When willemite-II silicon nitride (I-43d, no. 220) is calculated with PBE+D3(BJ) (remark: doubtful: it includes the strain energy of another functional's geometry), the E_form is -1.1 eV per atom. In experiments on Si3N4 (β, P63), the formation enthalpy is -827.8 kJ/mol.
When Ga3AsSb2 (Imm2, no. 44) is calculated with DFT (PBE), the cell length a is 4.293 Å, the cell length b is 12.86 Å, the unit-cell parameter c is 6.049 Å, the ρ_calc is 5.248 g/cc and the average nearest-neighbor distance is 2.563 Å.
When CoCu3 (P-6m2, no. 187) is calculated with DFT-LDA (remark: doubtful: it includes the strain energy of another functional's geometry), the E_form is 0.1 eV per atom.
We ran DFT-LDA on LiFeF3 (Cmc21) (+1.2% biaxial strain in the (001) plane) and found that its net magnetic moment μ is 0.0 μB/atom.
We ran DFT (PBEsol) on Ru4SiPb (P-6m2, no. 187) and found that its density of states within about 0.2 eV of the Fermi energy is 1.460 states/eV per atom, its spin polarisation in the vicinity of the Fermi level is -24.34 % and its maximum local spin moment is 0.472 μ_B.
We ran DFT (PBEsol) on CaMnNiP2 (I-4m2, no. 119) and found that its theoretical energy band gap is 0.0 eV.
We ran DFT (PBE) on Ni2Cu3 (C2/m) (+2.4% biaxial strain in the (001) plane, other dimensions held) and found that its average nearest-neighbor distance is 2.524 Å, its minimum distance from Cu to its nearest neighbors is 2.522 Å and its largest Cu–ligand distance in the first coordination shell is 2.592 Å.
When TiRuNiIr (P4mm) (on the lattice of TiRuNiAl) is calculated with DFT (PBEsol), the average nearest-neighbor distance is 2.522 Å and the average nearest-neighbor distance at the 14-coordinate Ir site is 2.772 Å.